DFT results

Al at the coincidence interface of Ru(0001) with β-Si3N4(0001), area per solute 1.58 nm², supercell with 25:3 surface cells, rotation angle 30°, in-plane strains in Si3N4 of 2.6% and 2.6% / r2SCAN (remark: not checked against measurements; an idealized interface, with no sites tried inside the Si3N4; may not be fully relaxed; includes a transfer of charge that parted faces wouldn't have) / free-surface segregation energy of a substitutional solute in bulk ruthenium, segregated to the Si3N4 fracture surface (negative if bound): 0.85 eV
Ni segregant at the Ti-terminated Ru(0001)/TiN(111) coincidence interface, area per solute 1.01 nm², supercell with 16:13 surface cells, rotation angle 13.9°, in-plane strains in TiN of 0.3% and 0.3% / r2SCAN (remark: not checked against measurements; an idealized interface, with no sites tried inside the TiN; the conductor would break within itself first) / solute segregation energy to the free Ru fracture surface relative to a substitutional site in bulk Ru (negative if bound): -0.40 eV
Zn at the coincidence interface of Ru(0001) with Si-terminated 3C-SiC(111), one solute atom per 0.76 nm², matched at 4:3 surface cells, rotated by 30°, SiC strained by 1.4% and 1.4% / r2SCAN (remark: not checked against measurements; an idealized interface, with no sites tried inside the SiC) / solute segregation energy to the free Ru fracture surface relative to a substitutional site in bulk Ru (negative if bound): -1.33 eV
Mg solute atom at the [0001]-tilt Σ7 (21-30) symmetric GB in hexagonal close-packed Ru, area per solute atom of 0.61 nm² / r2SCAN (remark: not checked against measurements; the host has moments that may be an artifact) / solute segregation energy at the as-cleaved fracture surface, no redistribution to more stable sites, relative to a substitutional site in bulk Ru (negative means attraction to the surface): -1.99 eV
Co at the Ru(0001)/bilayer graphene coincidence interface, one solute atom per 0.82 nm², matched at 13:16 surface cells, rotated by 13.9°, graphene strained by -1% and -1% / r2SCAN+rVV10 (remark: not checked against measurements; an idealized interface, with no sites tried inside the graphene) / free-surface segregation energy from a substitutional site in bulk Ru (negative if bound) (solute on the graphene fracture surface): 3.43 eV
Mo impurity at the Ru(0001)/Ti(0001) CSL interface, solute coverage 1 atom per 1.01 nm², 16:13 coincidence cell, 13.9° rotation, Ti strained 2.2% and 2.2% / r2SCAN (remark: not checked against measurements; an idealized interface, with no sites tried inside the Ti; the conductor would break within itself first) / solute segregation energy to the free Ru fracture surface relative to a substitutional site in bulk Ru (negative if bound): -0.44 eV
Mo segregated to the coincidence interface between Ru(0001) and Ta-terminated TaN(0001) in the WC structure, area per solute 1.01 nm², supercell with 16:13 surface cells, rotation angle 13.9°, in-plane strains in TaN of 2.2% and 2.2% / r2SCAN (remark: not checked against measurements; an idealized interface, with no sites tried inside the TaN; the host has moments that may be an artifact; the conductor would break within itself first) / free-surface segregation energy of a substitutional solute in bulk ruthenium, segregated to the TaN fracture surface (negative if bound): 0.86 eV
W at the coincidence interface of Ru(0001) with bcc Ta(110), one solute atom per 0.76 nm², matched at 6:5 surface cells, rotated by 19.5°, Ta strained by 0.2% and -1.8% / r2SCAN (remark: not checked against measurements; an idealized interface, with no sites tried inside the Ta; the conductor would break within itself first) / solute segregation energy to the free Ru fracture surface relative to a substitutional site in bulk Ru (negative if bound): -0.38 eV
Ti segregated to the coincidence interface between Ru(0001) and N-terminated wurtzite AlN(000-1), area per solute 0.76 nm², supercell with 4:3 surface cells, rotation angle 30°, in-plane strains in AlN of 0.5% and 0.5% / r2SCAN (remark: not checked against measurements; an idealized interface, with no sites tried inside the AlN; includes a transfer of charge that parted faces wouldn't have) / free-surface segregation energy of a substitutional solute in bulk ruthenium, segregated to the AlN fracture surface (negative if bound): -4.15 eV
Cl at the coincidence interface of Ru(0001) with Al-terminated α-Al2O3(0001), area per solute 0.76 nm², supercell with 3:1 surface cells, rotation angle 30°, in-plane strains in Al2O3 of -1.6% and -1.6% / r2SCAN (remark: not checked against measurements; an idealized interface, with no sites tried inside the Al2O3; the cell's two interfaces act on each other across the thin layer; a lower structure may exist) / solute segregation energy to the free Ru fracture surface relative to a substitutional site in bulk Ru (negative if bound): -6.39 eV